Simulation summary

Calculations on Co2ZrSiGe in Cmmm (1 + 1 superlattice) with r2SCAN yield an average nearest-neighbor distance around Ge (CN = 5) of 2.306 Å.